When an ultrathin sheet of Ge2InS5Sb is calculated with DFT (PBEsol) (remark: doubtful), the electron affinity is 4.77 eV.

We ran PET-OMAD-S+D3(BJ) (machine-learned potential) on indium gallium nitride (InGaN2) (P3m1) (ε_[0001] = +2.4%, uniaxial) and found that its energy relative to the unstrained cell is 6.248 meV/atom and its uniaxial stress, positive in tension is 6.338 GPa.